At the transition-state theory on optB88-vdW//r2SCAN+rVV10 level, (cyclopentadienyl)trimethoxohafnium adsorbed on a full inhibitor layer of butanethiol (bound by BuSH + OH* → C4H9S* + H2O; 3.3 per nm²) on a-HfO₂ with a surface OH coverage of 6.7 per nm² (1.19 nm² cell, gas at 10 Pa) (remark: not checked against measurements; one patch of a glass that a learned potential made; with estimated vibrations) shows a lg θ_eq for molecular adsorption at 250 °C, with no reactions considered of -6.1.